Simulation summary

MACE-MPA-0 (machine-learned potential) predicts that lithium strontium titanium oxide (Li₂SrTiO₄) [I4̄2m] has a bulk modulus of 77 GPa.